DFT results

The (10-10) surface of 4H-SiC (10.7 Å film, hydrogen-capped) was studied in PBE, where its excess energy per unit surface area vs. the bulk and free H2 molecules equals -0.067 J/m².